4H-SiC (P63mc, No. 186), boron-vacancy pair (BSi–VSi), both defect sites at hexagonal (h) Si positions, net magnetization 3 μB in charge state -2 and 2 μB in charge state -3, with charge state -3 in a metastable structure | r2SCAN (remark: the spin is unsure; the pair isn't bound at some charges; such energies were too low in their lab check) | vertical photoionisation energy for electron release from charge state -3 0.57 eV | vertical photoluminescence energy for hole capture at charge -3 2.04 eV
interstitial Na in amorphous ZnSnO3, midgap Fermi level | PBEsol on r2SCAN geometries (remark: not checked against measurements; a learned potential made the glass) | ground-state charge state 1 e
underdense amorphous InGaZnO4 of density 5.24 g/cm³, O atom (bonded to 2 Ga and 1 Zn; 2.52 Å from the defect) at an O vacancy holding one H (charge -1; as H on metal; the missing O was bonded to 2 In and 1 Zn; nearest metals In at 1.6 Å, In at 1.8 Å, Zn at 2.2 Å, Zn at 2.6 Å and In at 3.4 Å) | HSE06 on r2SCAN geometries (remark: such values missed their lab check; a learned potential made the glass; metals trap two of the electrons, and in HSE06 such forms are almost never as stable as charge +1) | electric quadrupole coupling constant C_Q of the O-17 nucleus 5.02 MHz
the Rh vacancy on Al/Rh-terminated CsCl-type RhAl(211), ideal cut | RPBE (remark: the same calculation in r2SCAN missed its lab check on pure metals' adatoms; this ideal face wouldn't be stable in equilibrium) | diffusion barrier Em along [01-1] 2.16 eV | migration barrier across [01-1] 2.69 eV
the gas-phase reaction [Cu(NEtMe)]2 → 2 Cu(NEtMe) | ωB97M(2)//PBE0-D3(BJ) (remark: not checked against measurements) | enthalpy change of dissociation at 298 K 276.2 kJ/mol
Ruddlesden-Popper-type Ca2ZrO4, stress-free, space group Pbca, the ideal Ruddlesden-Popper cell's axes a ≤ b | LDA (remark: not checked against measurements) | average bond angle at the anions bridging octahedra 145.8 ° | max(abs(α − 90°), abs(β − 90°), abs(γ − 90°)) 1.6 °
amorphous In-Ga oxide (In:Ga = 2:1), O atom (neighbours Ga at 1.88 Å (which has 5 O), In at 2.05 Å (6 O), In at 2.18 Å (6 O); 2.75 Å from the defect) at interstitial H (charge -1; as H on metal; nearest metals Ga at 1.5 Å, Ga at 2.6 Å, Ga at 2.9 Å, In at 2.9 Å and In at 3.3 Å) | LAK on r2SCAN geometries (remark: such values missed their lab check; a learned potential made the glass; usually not the lowest form at this charge; includes a lasting rearrangement of the glass) | electric quadrupole coupling constant C_Q of the O-17 nucleus 3.66 MHz | EFG asymmetry parameter η 0.58
the aqueous oxidation of the Si-C bond of SiF3-CH3 (a cluster model of a low-k organosilicate) by H2SO5, 3 further explicit waters, etchant at 1 mol/L, its parts already together, multistep oxidation | PBE0-D3(BJ)/SMD//B3LYP-D4 (remark: this method missed its lab check; the change with temperature is unreliable; B3LYP-D4 and ωB97M-V disagree, so the saddle may be misplaced) | common logarithm of the transition-state theory (TST) rate per bond per second with 1 molar pre-associated etchant at 80 °C -8.7 | common logarithm of the transition-state theory (TST) rate per bond per second with 1 molar pre-associated etchant at 130 °C -7.3
corundum (Al2O3), carbon-hydrogen pair (C_O–H_i), charge +1, C1 symmetry, atom: the defect's H, with 1 C and 2 Al as neighbours | r2SCAN | Einstein frequency along the stiffest axis (all other atoms fixed) 3093 cm-1 | Einstein wavenumber along the intermediate principal axis (all other atoms fixed) 1200 cm-1 | Einstein wavenumber along the softest principal axis (all other atoms fixed) 1053 cm-1
m-HfO2, substitutional tantalum impurity at the hafnium site (TaHf), charge -1, spin 1, about C1 symmetry, nucleus: Ta with 7 O at 2.10 to 2.26 Å, part of the defect and with the most spin | HSE06 (remark: transition-metal guests' couplings missed their lab check; much of the isotropic part may be the PAW potential's error; the PAW potential made test molecules' isotropic parts too large; the orbital term is left out, and may be large; the isotropic part lacks core polarization; in a test radical the isotropic part was over 25% off the all-electron value) | ¹⁸¹Ta principal hyperfine constant of smallest magnitude -392 MHz | ¹⁸¹Ta hyperfine matrix eigenvalue with the middle absolute value -432 MHz | ¹⁸¹Ta A-tensor principal component with the largest absolute value -469 MHz
H2O2 adsorbed on a freestanding MoS2 monolayer with one S vacancy per 16 top-layer S sites, coverage 0.72 per nm², reacted: split into O (on Mo) and OH2 (unbound), 1 O-O and 1 O-H bonds opened and 1 O-H bond formed | r2SCAN+rVV10 (remark: not checked against measurements; other products may be lower) | energy of reactive adsorption from the gas phase, negative for exothermic adsorption -5.75 eV
pristine W(110), reaction Hf(NMe2)4 → C8H23HfN4* + H* (by C-H scission; Hf(NMe2)4 = tetrakis(dimethylamido)hafnium) at a full inhibitor layer of 1-hexyne (bound by BuCCH → C6H9* + ½ H2; 5.4 per nm²), less one molecule per cell,, 1.48 nm² slab cell, gas phase at 10 Pa | transition-state theory on rev-vdW-DF2//r2SCAN+rVV10 (remark: not checked against measurements; a product has no bond to the surface, and might desorb; assumes that the H is carried off; with estimated vibrations) | log₁₀ of the net reaction rate per surface site (s⁻¹) at 150 °C, side reactions ignored -21.6 | log₁₀ of the net reaction rate per surface site (s⁻¹) at 250 °C, side reactions ignored -18.8 | log₁₀ of the net reaction rate per surface site (s⁻¹) at 350 °C, side reactions ignored -16.8
β-Si3N4(0001) with 6.0 surface NH2 and 6.0 surface NH species per square nanometre, reaction N-H* + N-SiH2(NEt2)* → (N)2SiH2* + HNEt2 (later ligand exchange; following N-H* + SiH2(NEt2)2 → N-SiH2(NEt2)* + HNEt2; the grafted Si is bonded to one NH of the surface), surface supercell of 1.50 nm² | ωB97M-V//r2SCAN+rVV10 with a CCSD(T) cluster correction (remark: r2SCAN+rVV10 missed its lab check on barriers) | forward activation energy 2.03 eV | reverse barrier from the adsorbed products 1.78 eV
gas-phase dissociative electron attachment e⁻ + Mn(MeCp)(CO) → Mn(MeCp)⁻ + CO | ωB97M-V//ωB97X-D3(BJ) (remark: not checked against measurements) | thermochemical onset at 0 K -0.08 eV
SiGe (F-43m) with In on 1.56% of the Ge sites (3.7×10²⁰ cm⁻³), ordered alloy, periodic array of neutral dopants, at the undoped r2SCAN lattice, no spin-orbit coupling | r2SCAN (remark: the same calculation in HSE06 missed its lab check) | hole optical mass 0.315 mₑ | unscreened plasma frequency 1.27 eV
the gas-phase dissociation Ta(NtBu)(NEt2)2 → Ta(NEt2)2 + NtBu | r2SCAN-D4//ωB97X-D3(BJ) (remark: not checked against measurements) | bond dissociation energy D_0 5.87 eV
SiCl3N(C(CH3)(NCH3))(CH3) adsorbed on Si-terminated IrSi(011) (axes b < a < c) | detailed balance with unit sticking on optB88-vdW//rev-vdW-DF2 (remark: the same calculation in rev-vdW-DF2 missed its lab check on binding energies; a lower, chelated state may have been missed) | log10 of the desorption rate constant in s⁻¹ at 200 °C 4.4 | log10 of the desorption rate constant in s⁻¹ at 300 °C 7.0 | log10 of the desorption rate constant in s⁻¹ at 400 °C 8.8
α-cristobalite SiO2(101) with 4.9 single silanols per nm², band of the antisymmetric deformation of CH3 bonded to O (2 modes per cell) at the reacting site after the step O-H* + Si(nPr)(OMe)3 → O-Si(nPr)(OMe)2* + MeOH, 1.6 nm² cell | rev-vdW-DF2 (remark: not checked against measurements; the product may have lower forms) | IR band intensity per simulation cell (electric field along the surface normal) 2.2 km/mol
P in place of one Rh atom 2.2 Å below the stepped Rh(211) surface | rev-vdW-DF2 (remark: this method missed its lab check on pure metals) | ΔE for host + PH3(g) → host with P in place of one Rh + 3/2 H2(g) + Rh(s) -0.84 eV | ΔE_seg (this site minus the equivalent site at 4.5 Å depth) -0.47 eV
zircon (ZrSiO4), hydrogen in an interstitial position (H_i), at the energy minimum of the migration path | r2SCAN (remark: not checked against measurements) | defect relaxation volume in charge state +1 at EF = E_VBM 1.9 Å³ | Ω_rel for q = +1 with EF at the conduction-band minimum 6.3 Å³
MoO2Cl2* → MoOCl2* + O* on Cl-precovered, Si-terminated tetragonal MoSi2(112) (8.1 Cl/nm²), A = 1.24 nm² | harmonic transition-state theory on RPBE//rev-vdW-DF2 (remark: the surface itself rearranges; the layer rearranges into a higher form than its reference, and a lower one may exist; it may split as it lands; the layer has a lower arrangement that the search missed; may include a further rebuilding of the surface; may be too fast, as any rise to the separated fragments isn't counted; the reactant is unbound in this method, so this means little) | log10 of the forward rate constant in s⁻¹ at 200 °C 8.8 | log10 of the forward rate constant in s⁻¹ at 300 °C 9.5 | log10 of the forward rate constant in s⁻¹ at 400 °C 10.1
IrBr3 + Cl⁻ channel of DEA to gaseous IrClBr3 | B2GP-PLYP-D3(BJ)//ωB97X-D3(BJ) (remark: not checked against measurements; a ground state's spin is unsure) | thermochemical onset at 0 K -1.11 eV
CH3C(O)2N adsorbed on Cu(111) | rev-vdW-DF2 (remark: some starts fell apart, so it may be short-lived) | net Bader charge of the adsorbate -1.81 e | work function shift on adsorption at 1 adsorbate per 0.9 nm² 0.01 eV | highest harmonic vibrational frequency of the adsorbate 3048 cm-1
the gas-phase abstraction Ru(EtCp)(dmpd) + CH3 → Ru(CH3C(CH2)CHC(CH2)CH2)(EtCp) + CH4, dmpd: 2,4-dimethylpentadienyl | r2SCAN-D4//ωB97X-D3(BJ) (remark: the same calculation in ωB97M-V missed its lab check on activation energies) | enthalpy barrier at 298 K with respect to the free reactants on the doublet potential energy surface 25.5 kJ/mol
Zn at the (10-12)[1-210] symmetric tilt grain boundary of hcp Ru, one solute per 0.69 nm² of boundary area | r2SCAN (remark: this method missed its lab check) | segregation energy at the preferred site with respect to the substitutional position in bulk Ru (negative = exothermic) -0.56 eV
bimolecular oxidative-addition reaction between IrCl(CO)3(g) and H2(g) producing IrH2Cl(CO)3(g) | transition-state theory with Eckart tunneling on ωB97M-V//ωB97X-D3(BJ) (remark: this method missed its lab check on rates; may be far slower at low pressure) | log10 of the per-collision reaction probability at 100 °C in the high-pressure limit -9.6 | log10 of the per-collision reaction probability at 200 °C in the high-pressure limit -8.2 | log10 of the per-collision reaction probability at 300 °C in the high-pressure limit -7.4 | log10 of the per-collision reaction probability at 400 °C in the high-pressure limit -6.7
rhombohedral GeTe, substitutional tin impurity at the germanium site (SnGe) | r2SCAN+rVV10 | Bader charge on Sn for defect charge state q = 0 0.64 e
interstitial H in non-crystalline Ga-Zn oxide of metal ratio Ga:Zn = 2:1, averaged over sites | r2SCAN (remark: a learned potential made the glass; not checked against measurements; in r2SCAN it would probably ionise first at some sites) | lowest barrier for a single H hop between metal atoms, charge state -1 0.84 eV
antiparallel bilayer of SnSe2 on ZrSe2 midway between AbC AcB and AbC BaC stacking, stacking sequence read from the bottom up, capital letters denote anions, lattice-matched by strain | HSE06-D3(BJ) on r2SCAN+rVV10 geometries (remark: not checked against measurements; sensitive to the layer spacing, which this method didn't relax) | total energy relative to the AbC AcB stacking 33.81 meV per unit cell
C (Fd-3m, No. 227), palladium substitutional (PdC), defect density 1e20 cm-3, -1 charge state, 3 unpaired spins, electron-phonon scattering not included | HSE06 (partly with r2SCAN force constants) + T-matrix and Boltzmann transport (remark: the same calculation in r2SCAN missed its lab check on dopants that give free carriers; leaves out scattering by the defect's spin or reorientation; from a small supercell, whose images affect the defect strongly) | kL (T = 300 K, boundary scattering length 20 nm) 63.8 W/m-K | kL (T = 300 K, boundary scattering length 100 nm) 175 W/m-K | kL (T = 300 K, boundary scattering length 1000 nm) 338 W/m-K
gaseous OH, name: hydroxyl radical | CCSD(T)//ωB97X-D3(BJ) (remark: not checked against measurements) | first vertical ionization energy 13.02 eV | adiabatic ionization energy 12.92 eV | EA_vert 1.78 eV | VDE (anion) 1.78 eV
COOH* → CO2* + H* on the Si-terminated Mo5Si3(110) surface | harmonic transition-state theory on rev-vdW-DF2 (remark: this method missed its lab check on barriers) | log10 of the forward rate constant in s⁻¹ at 200 °C 5.1 | log10 of the forward rate constant in s⁻¹ at 300 °C 6.5 | log10 of the forward rate constant in s⁻¹ at 400 °C 7.4 | common logarithm of the rate constant of the back reaction in s⁻¹ per site, at 300 °C and unit coverages 3.0